Computed values

Crystal & Symmetry & System & Theory & Remark & Result \\
\hline
Nb_4 cluster on the clean distorted cubic TaN(100) surface & - & minimum-energy configuration found, non-reacted with the surface & PBEsol & the same calculation in r2SCAN+rVV10 missed its lab check; rests on an intact structure that is metastable against reacting with the surface; the program warned about an electronic state; a soft, vacancy-free slab, unlike the real crystal & cluster binding energy per atom with respect to atoms in vacuum (> 0 if bound) 6.59 eV \\
clean AlN(000-1) 2x2, Al adatom model & - & reaction SiH2Cl2(g) → SiH2Cl* + Cl* (dissociative adsorption; SiH2Cl goes to the N rest atom and Cl to the Al adatom) at an adatom and the nearest rest atom (bare Al and bare N), 1.00 nm² supercell & HSE06-D3(BJ)//r2SCAN+rVV10 & not checked against measurements & ΔE_ads before reaction (negative if bound) -1.45 eV; energy change on going from the separated reactants to the product -4.77 eV \\
RuOF4* → RuF4* + O* on Ru(0001) already carrying 4.9 × 10¹⁴ C2H5/cm² & - & supercell area of 1.02 nm² & RPBE//rev-vdW-DF2 & the layer has a lower arrangement that the search missed; the saddle has no imaginary mode on a rigid slab; the search may have missed a lower arrangement of the layer; any barrier to entering the layer is left out & transition-state energy relative to the gas-phase reactant -2.16 eV \\
breaking of the W-O bond in a cluster model of WO3, WO2(OH)-OWO2OH, on reaction with HF in the aqueous phase & - & 1 M etchant, 2 extra explicit solvent waters, competing path to the lowest found, bond from metal to incoming group forms first & ωB97M-V/C-PCM//B3LYP-D4 & this method missed its lab check; the vibrations don't confirm a saddle; the metal has fewer neighbors than in many solids, so may react far more easily than its film; the metal may hold too few waters; ωB97M-V's barriers on metals are below measured ones; forms with a further bridge, which can be much lower, were left out & effective activation Gibbs energy at 25 °C (maximum rise above the lowest preceding minimum, reactants included) 45.0 kJ mol⁻¹ \\
cubic aluminium arsenide & F-43m & Al-site Mn at the 90° As-core Shockley partial, Burgers vector 1/6⟨112⟩, line along ⟨110⟩, glide plane (111), core structure: glide set, with the double-period reconstruction, one defect per 16.1 Å of line & HSE06 on r2SCAN geometries & the same calculation in r2SCAN missed its lab check in Si; includes the potential of a charged line, which depends on the cell & dislocation binding energy of the defect with charge -1, positive if attractive 0.83 eV \\
amorphous In-Zn-O with In:Zn = 1:1 & - & Zn atom (neighbours O at 1.92, 1.93, 1.99 and 2.10 Å; nearest metal Zn at 2.98 Å), pristine structure from quench run 5 & r2SCAN & not checked against measurements; a learned potential made the glass & Zn 1s BE shift (initial state only) vs. mean Zn BE of the defect-free film -0.23 eV \\
cubic tantalum(IV) carbide & Fm-3m & cadmium diffusion via vacancies, substituting for Ta, as a complex with a vacant Ta site & optB86b-vdW on r2SCAN geometries & not checked against measurements; an upper bound; activation energies built on it missed their lab check & migration energy for three-dimensional diffusion 5.21 eV; highest saddle-point energy for solute jumps, relative to the most stable solute–vacancy pair 1.28 eV \\
gas-phase oxidative addition of HBr to RhH(CO)3 to form RhH2Br(CO)3 & - & - & transition-state theory with Eckart tunneling on PBE0-D3(BJ)//ωB97X-D3(BJ) & the same calculation in ωB97M-V missed its lab check on rates; may be far slower at low pressure & log10 rate constant (cm3 molecule-1 s-1, 100 °C, high-P limit) -15.0; log10 rate constant (cm3 molecule-1 s-1, 200 °C, high-P limit) -14.6; log10 rate constant (cm3 molecule-1 s-1, 300 °C, high-P limit) -14.4; log10 rate constant (cm3 molecule-1 s-1, 400 °C, high-P limit) -14.2 \\
amorphous 3:2:1 indium-gallium-zinc oxide & - & In atom (bonded to 6 O; to 5 O without the defect; 2.86 Å from the defect) at interstitial H (charge +1; as a hydroxyl; nearest metals Ga at 2.4 Å, Ga at 2.6 Å, Ga at 2.6 Å, In at 2.6 Å and In at 2.9 Å) & HSE06 on r2SCAN geometries & such values missed their lab check, which had only other elements; a learned potential made the glass & ¹¹⁵In quadrupolar coupling constant C_Q 200 MHz \\
a free-standing (001) film of 6 cation layers cut from monoclinic (P21/c) ZrO2 & - & 2×1 cell, bare, doped with 2 Gd for Zr and 1 O vacancy per 54 Å² cell, dopants in the middle layers & r2SCAN+rVV10 & not checked against measurements; includes the doped film's leaving its phase; the k-mesh can miss a band edge; 4f levels left out & ionisation potential averaged over the two faces 8.07 eV; electron affinity E_vac − E_C (avg. of both sides) 3.84 eV; calculated energy band gap (counting any surface states) 4.23 eV \\
Be/Zr co-doped zinc-blende AlN (25% Be and 25% Zr, as fractions of cation sites) & - & zero stress, one Al24Be12Zr12N48 special quasirandom structure (SQS) & r2SCAN+rVV10 & - & crystal volume per cation-sublattice site 21.88 Å³ \\
hydroxylated tetragonal SrTiO3(001) surface with SrO termination in reconstructed form, carrying OH that bridge two Sr and lattice OH, after 3.3 HF per nm² have adsorbed & - & removal of one surface atom as SrF2(g), 1.21 nm² supercell & rev-vdW-DF2//r2SCAN+rVV10 & not checked against measurements; an upper bound & E_removal (easiest site found, any ligands from the surface) 4.17 eV \\
missing O atom with H added, near the boundary of amorphous ZrO2 on amorphous SiO2 & - & a-ZrO2 side of interface 1, d = 1.2 Å & HSE06 & one site in one model; the passivant doesn't stay bonded at the defect; its depth differs with its charge & integrated spin density in charge state +3 0.00 μB; minimum bond length at the H atom (H–O bond), charge state +3 0.984 Å; IAO charge of the H atom, charge state +3 0.39 e \\
hydroxylated β-Ga2O3(010), with 5.8 terminal OH and 5.8 bridging OH per nm² & - & C atom (in C9H24HfN3; bonded to 3 H and N; one of 3 alike) of the adsorbed product of the step O-H* + Hf(NEtMe)4 → O-Hf(NEtMe)3* + HNEtMe, coverage 0.73 per nm² & HSE06 ΔSCF on r2SCAN+rVV10 geometries & not checked against measurements; the product may have lower forms & C 1s core-level shift (CLS) vs. C bonded to 3 H and N in gas-phase TEMAH, averaged over 4 such atoms -1.02 eV \\
(2×1)-reconstructed Si(100) surface with each dimer atom capped by one F & - & C atom (in C5H2F6O2; bonded to H and 2 C) of reacted hexafluoroacetylacetone (enol) (inserted into a surface Si-Si bond), adsorption density 0.85 nm⁻² & r2SCAN+rVV10 & other products may be lower & C–H bond length 1.08 Å; C-C bond length (min) 1.34 Å; length of the longest carbon–carbon bond 1.50 Å; z − z(top heavy atom of the adsorbate-free surface) 1.0 Å \\
clean InP(111)A-(2×2) surface & - & reaction SiH4(g) → SiH3* + H* (dissociative adsorption; SiH3 goes to the P atom and H to the In atom) at two bonded surface atoms (bare In and bare P), 1.80 nm² supercell & HSE06-D3(BJ)//r2SCAN+rVV10 & not checked against measurements & ΔE_ads before reaction (negative if bound) -0.32 eV; energy change on going from the separated reactants to the product -0.25 eV; energy of the product at the best site found, relative to the separated reactants -0.57 eV \\
3-atom Zn cluster on hydroxylated α-Al2O3(0001), with 15.3 bridging OH per nm² & - & minimum-energy configuration found, non-reacted with the surface & rev-vdW-DF2 & the same calculation in r2SCAN+rVV10 missed its lab check; the flat form isn't level & energy gain per atom on clustering of isolated adatoms (positive if clustering is favorable) 0.05 eV; E_form per atom (vs. bulk metal) 0.87 eV; cluster binding energy per atom with respect to atoms in vacuum (> 0 if bound) 0.23 eV \\
outdiffusion of atomic oxygen at the cobalt/silicon-terminated CoSi2(110) surface & - & 8 O* per cell, areal density 9.9 nm⁻², weakest-binding O emerging from its minimum-energy site ≤ 2.15 Å deep to its minimum-energy surface site, other O* staying adsorbed & RPBE on rescaled rev-vdW-DF2 geometries & not checked against measurements; metastable, as a structure with a displaced host atom lies lower; a lower minimum on the inner side makes the barrier from there higher; the saddle leads to a state with a displaced host atom; not the effective barrier, as the route passes a lower minimum that would trap the atom & saddle-point energy relative to the initial site, ZPE not included 0.89 eV \\
Zn2SnO4 (P4122), with 6.25% of Zn replaced by Ga (1.5 × 10^21 cm^-3) & - & uncharged dopants in a regular array, each next to 6 oxygen atoms, r2SCAN lattice as before doping, point symmetry 2 at the dopant, SOC ignored & r2SCAN & not checked against measurements; another form is close in energy, and other methods may prefer it & rms electron–impurity matrix element times supercell volume at momentum transfer 0.81 Å⁻¹, 1.69 eV from the band edge 19 eV Å³ \\
nitrogen substituting for oxygen near the interface of amorphous HfO2 on amorphous InGaZn4O7 & - & d = 0.8 Å from interface 2 into a-InGaZn4O7, first shell 1 Hf / 1 In / 2 Zn & r2SCAN & one site in one model; shallow levels aren't counted; includes a wider rearrangement of the stack; a more oxidized form may be more stable & stable defect charge at E_F − E_V = 0, with E_V that of a-InGaZn4O7 5 e; defect charge state with the Fermi level at the conduction band edge of amorphous InGaZn4O7 -1 e \\
substitutional Si on the C site near the SiO2/4H-SiC(1-100) interface & - & 4-fold Si-coordinated site in 4H-SiC, 1.0 Å away from interface 2 & TASK & one site in one model; one charge is only metastable; its rebonding leaves an atom further out short of a bond; the same calculation in HSE06 missed its lab check & ε(+2/+1) − E_VBM, 4H-SiC -0.43 eV \\
amorphous Ga-Zn-O with Ga:Zn = 1:2 & - & O atom (neighbours Ga at 1.82 Å (which has 4 O), Zn at 1.91 Å (5 O), Zn at 1.91 Å (4 O); 3.08 Å from the defect) at an O vacancy holding two H (charge 0; as two H on metals; the missing O was bonded to 1 Ga and 3 Zn; nearest metals Zn at 2.0 Å, Ga at 2.2 Å, Zn at 2.3 Å, Zn at 2.3 Å and Ga at 3.3 Å) & r2SCAN & such values missed their lab check; a learned potential made the glass & C_Q(¹⁷O) 4.30 MHz; asymmetry parameter of the nuclear quadrupole interaction 0.73 \\
first intermediate of the wet-etch step in which aqueous OH⁻ breaks the Si-Si bond of Si(SiH3)(OH)2-SiH3 (cluster model of silicon) & - & no further explicit waters, etchant at 1 mol/L, associative path; at this point: adduct & B3LYP-D4/C-PCM & - & Si–Si(leaving group) distance 2.371 Å \\
trigonal Al3Ni2 & P-3m1 & yttrium diffusion via vacancies, substituting for Al, as a complex with a vacant Al site & optB86b-vdW on r2SCAN geometries & the same calculation in r2SCAN missed its lab check & E_a for diffusion at constant c_v 0.38 eV \\
amorphous In-Zn-O with In:Zn = 1:2 & - & O atom (bonded to 2 In and 2 Zn; 2.85 Å from the defect) (the higher in coupling of 2 such) at an O vacancy with two H 4.1 and 4.2 Å away (charge 0; as two H on metals; the missing O was bonded to 4 In; the metals nearest to the vacant site are In at 2.3 Å, In at 2.6 Å, In at 2.6 Å, In at 2.8 Å and Zn at 3.0 Å) & r2SCAN & such values missed their lab check; a learned potential made the glass & C_Q(¹⁷O) 2.95 MHz; asymmetry parameter of the nuclear quadrupole interaction 0.01 \\
hydroxylated anatase TiO2(001) surface (4.7 terminal OH/nm²) & - & surface Ti atom (bonded to 5 O, and to N of the adsorbate; 1.5 Å below the adsorbate-free surface's top heavy atom; one of 2 alike) beside the adsorbed product of the step O-H* + Zr(NMe2)4 → O-Zr(NMe2)3* + HNMe2, adsorption density 0.78 nm⁻² & PBEsol ΔSCF on r2SCAN+rVV10 geometries & its lab check passed, but had no case like this; the real surface's full reconstruction is left out; the product may have lower forms; less sure, as electrons probably drifted into a level that the hole pulls down; less sure for a transition metal in a compound & Ti 2p3/2 core-level shift with respect to the substrate line -0.33 eV \\
cubic scandium sesquioxide & Ia-3 & scandium-site silver, 8a site, CN = 6 (O), d_avg = 2.12 Å & DD-RSH-CAM & - & ZPL of the conduction-band-to-defect transition (initial charge state -1) 3.89 eV; d_FC (electron capture, initial charge state -1) 1.36 eV; mean phonon energy ħω for electron capture at q = -1 64 meV; lower limit on the Huang–Rhys factor for electron capture by a center of charge -1 21.1; classical barrier for nonradiative electron capture in the -1 charge state 1.18 eV; peak emission energy E_em for electron capture at charge -1 (if radiative) 2.53 eV \\
Ge(111), with one H on each top Ge atom & - & etch step (*Ge)SiHCl2 + HCl(g) → *GeH + SiHCl3(g) (HCl breaking the last Si-Ge back bond), 1.25 nm² cell & HSE06-D3(BJ)//r2SCAN+rVV10 & r2SCAN+rVV10 missed its lab check on barriers & activation energy E_a with respect to the adsorbed reactant state 1.61 eV; transition-state energy relative to the separated reactants 1.37 eV; reverse activation barrier with respect to the adsorbed final state 1.97 eV; effective activation energy E_a,eff (largest rise from any state to any subsequent state, desorption included) 1.61 eV \\
hexagonal rhenium & P63/mmc & tin on a lattice site & r2SCAN & not checked against measurements & heat of solution of Sn from bulk tin 1.22 eV \\
HfO2, tetragonal, S.G. P42/nmc, cation sites 3.12% Sc and 3.12% P & - & zero stress, one Hf30ScPO64 special quasirandom structure (SQS) & r2SCAN+rVV10 & - & effective coordination number of oxygen 3.2; average first-shell bond length of O 2.093 Å \\
CHCHCH on the Si/Ti-terminated C54 TiSi2(131) surface (a < b < c setting) & - & - & rev-vdW-DF2 & - & nearest-neighbour C_ads–Si_surf distance 1.90 Å; nearest-neighbour C_ads–Ti_surf distance 2.22 Å; longest C-H bond length in the adsorbate 1.11 Å; longest C-C bond length in the adsorbate 1.44 Å \\
reaction SiH3Cl* → SiH3* + Cl* on Si-terminated MnP-type RhSi(011) (axes b < a < c) precovered with 4.4 CH2CHCH2 per nm² & - & supercell area of 1.58 nm² & RPBE//rev-vdW-DF2 & the layer rearranges into a higher form than its reference, and a lower one may exist; the path may rise further; only an estimate, as no saddle converged & E_a,rev (from separately adsorbed products) 1.10 eV; transition-state energy relative to the gas-phase reactant 2.25 eV \\